Computed values

Compound, Space group, System, Functional, Remark, Result
Ba₃In₂Zn, "P4/mmm, no. 123", -, LDA, doubtful, D(E) averaged from about 0.2 eV below to about 0.2 eV above E_F 0.867 states/eV per atom
LaCuZn₂Al, "Imm2, no. 44", -, PBEsol, -, D(E) averaged from about 0.2 eV below to about 0.2 eV above E_F 0.737 states/eV per atom; arithmetic mean of the Voigt and Reuss shear moduli 28.20 GPa; aggregate Young's modulus Y (VRH) 76.08 GPa; intraband plasma frequency ω_p (isotropic average) 4.654 eV; directionally averaged resistivity–mean free path product 11.84 10⁻¹⁶ Ω m²; ν (Hill average) 0.349
Heusler LiPd₂Si, -, -, r2SCAN, -, average volume per atom 12.9 A^3/atom
HfRh2Pt, P4/mmm, on the lattice of HfRh2Ni, PBEsol, -, lowest ω_opt(Γ) (< 0 if imaginary) 146.5 cm⁻¹
ordered Cd₀.₈Mg₀.₂Se, "R3̄m, no. 166", lattice parameters set to Ca₄MgSe₅ values, r2SCAN, -, calculated E_g (direct) 0.562 eV
MgLa₂Ag, "Fm3̄m, no. 225", -, PBEsol, -, formation energy -0.10 eV/atom
Ta₄Cr₃, "P6/mmm, no. 191", -, SCAN+rVV10, -, average volume per atom 14.9 A^3/atom
MoAs, P4/nmm, on the lattice of MoSi, PET-OMAD-S (machine-learned potential), without LO-TO splitting, ω_max(Γ) 296 cm⁻¹